Calculated properties

Sc2Rh4CuPtB2 [I4/mmm, no. 139]
functional: DFT (r2SCAN)
ΔHf: -0.72 eV/atom